Calculated properties

wurtzite zinc oxide (space group P63mc, #186), Cu substitutional on Zn (CuZn), charge +1, spin 1, about C1 symmetry, nucleus: Zn with 4 O at 1.95 to 2.04 Å, 3.27 Å from the atom with the most spin
functional: PBEsol on HSE06 geometries
remark: the isotropic part lacks core polarization
isotropic ⁶⁷Zn hyperfine coupling a: -2.97 MHz
axial ⁶⁷Zn hyperfine coupling b (A∥ = a + 2b): -0.67 MHz